[GGA-PBEsol] Zn2RuZr3 in I4/mmm, tetragonal, I4/mmm order with 56% unlike pairs: mean atomic volume = 17.5 Å³/atom
[MACE-MPA-0 (machine-learned potential)] In2Ca3O6 in I4/mmm, tetragonal: mean atomic volume = 15.2 Å³/atom
[rev-vdW-DF2] Nb3Se2 in I4/mmm, tetragonal, +3% biaxial strain in the (001) plane: DOS within ~0.2 eV of EF = 0.506 states/eV per atom, E_strain = 35.10 meV atom⁻¹, mean in-plane normal stress in the tension-positive convention = 9.334 GPa
[r2SCAN meta-GGA] B2Al4As5P in P3m1, trigonal: crystal density = 3.804 g cm⁻³, average distance from each atom to its closest neighbor = 2.246 Å, cell length a = 3.770 Å, length of lattice vector c = 18.98 Å, B-site bond length averaged over the 4 nearest neighbours = 2.221 Å
[PBE0] RbCrSnSe4 in P1: magnetic moment = 0.43 μB per atom
[mBEEF] VWTa2S8 in P3m1, trigonal (remark: doubtful): magnetic moment = 0.08 μB per atom
[r2SCAN meta-GGA] Pt4NbTa in P-3m1, trigonal: mean atomic volume = 16.5 Å³/atom
[GGA-PBEsol] TaBiBa2O6 in Pmm2, orthorhombic: mean atomic volume = 17.4 Å³/atom
[GGA-PBEsol] Ir8Fe in I4/mmm, tetragonal: DOS within ~0.2 eV of EF = 0.929 states/eV per atom, spin polarization around the Fermi energy = 7.98 %, G_VRH = 226.9 GPa, polycrystalline Young's modulus (Hill) = 561.1 GPa, elastic stiffness constant C11 = 685.0 GPa, elastic stiffness constant C12 = 143.8 GPa
[r2SCAN+D3(BJ)-ATM] RuVTi2N4 in P-6m2, hexagonal: mean atomic volume = 9.4 Å³/atom
[HSE06 hybrid DFT] PtZn7Ag in Fmm2: mean atomic volume = 14.9 Å³/atom
[PBEsol+DMFT] Cu3Ni4Co in Cmm2, orthorhombic: maximum dynamically screened moment of a d shell in the paramagnetic state = 1.358 μ_B, highest instantaneous on-site magnetic moment of the d electrons = 1.755 μ_B, quasiparticle mass enhancement 1/Z = 3.097
[r2SCAN meta-GGA] Hf2Ti3Cr2N7 in R3m, rhombohedral: magnetic moment = 0.31 μB per atom
[HSE06 hybrid DFT] TiO2 in Ama2, on the lattice of GeO2: photon energy at which the absorption coefficient reaches 10 μm⁻¹ = 5.833 eV, optical reflectivity at a wavelength of 589 nm = 9.474 %, refractive index at a wavelength of 589 nm = 1.889, Im(ñ) at 589 nm = 0.000, refractive index at a wavelength of 193 nm = 2.680, Im(ñ) at 193 nm = 1.264; vs lab value: unstrained TiO2 (orthorhombic): refractive index 2.586 (293 K)
[MACE-MPA-0 (machine-learned potential)] LaMg5Sr4 in P4/mmm, tetragonal: elastic stiffness constant C44 = 21.71 GPa, Hill-averaged Poisson ratio = 0.232, polycrystalline longitudinal sound velocity = 3.789 km/s, S-wave velocity of the polycrystalline material = 2.239 km/s, elastic Debye temperature θD = 225.2 K
[r2SCAN meta-GGA] In2AgSc in Fm-3m, cubic: polycrystalline longitudinal sound velocity = 3.564 km/s, S-wave velocity of the polycrystalline material = 1.578 km/s, elastic Debye temperature θD = 191.6 K